- fluorine-functionalized amorphous SiO2 at a coverage of 4.1 F/nm², MoCl5 adsorbed, lateral cell area: 1.45 nm²: r²SCAN+rVV10 (remark: one patch of a glass that a learned potential made; the slab has a lower form) shortest distance from the molecule's Cl to the surface's Si 3.63 Å, q_Bader of the adsorbed molecule 0.04 e